At the TPSS level, GaBN2 [#115] (remark: doubtful: the cell and its end members may not have kept one structure) shows an energy relative to the composition-weighted average of BN and GaN in their F-43m forms of 338.6 meV atom⁻¹.